* CaNiIn5 (P4/mmm): DFT (r2SCAN) interband ε2 (3 eV) 11, interband ε2 (5 eV) 4.6
* Ir2Pt (I4/mmm): DFT (r2SCAN) interband ε2 (0.5 eV) 149, interband ε2 (0.75 eV) 108, interband ε2 (1 eV) 89, interband ε2 (1.25 eV) 59, interband ε2 (1.5 eV) 46, interband ε2 (2 eV) 29